At the PBE0-D3(BJ) level, the gas-phase reaction ZrEt4 + NH3 → ZrEt3(NH2) + C2H6 (remark: not checked against measurements) shows a ΔH_298K for the reaction of -117.7 kJ/mol and an entropy of reaction at 298 K and 1 bar of 4 J/(mol K). At the CCSD(T)//PBE0-D3(BJ) level, the gas-phase reaction VCl4 + NH3 → VCl3(NH2) + HCl (remark: not checked against measurements) shows a ΔH_298K for the reaction of 21.4 kJ/mol. According to r2SCAN-D4//ωB97X-D3(BJ), the gas-phase reaction Hf(CH3O)(MeCp)2(CH3) + HOSiH2OSiH2OH → Hf(OSiH2OSiH2OH)(MeCp)2(CH3) + CH3OH (second reactant: a molecular model of a pair of neighbouring silanols; surface modeled: silica) (remark: not checked against measurements) has a 298 K reaction enthalpy of -35.6 kJ/mol. At the ωB97M-V//ωB97X-D3(BJ) level, the gas-phase silylation Ru(EtCp)(dmpd) + SiH4 → Ru(EtCp)(SiH3) + Hdmpd (Hdmpd: 2,4-dimethyl-1,3-pentadiene, dmpd: 2,4-dimethylpentadienyl) (remark: not checked against measurements) shows a 298 K reaction enthalpy of 215.0 kJ/mol, a free enthalpy of reaction ΔrG at 100 °C and 1 bar of 182.6 kJ/mol, a free enthalpy of reaction ΔrG at 200 °C and 1 bar of 174.1 kJ/mol, a free enthalpy of reaction ΔrG at 300 °C and 1 bar of 165.6 kJ/mol and a free enthalpy of reaction ΔrG at 400 °C and 1 bar of 157.2 kJ/mol.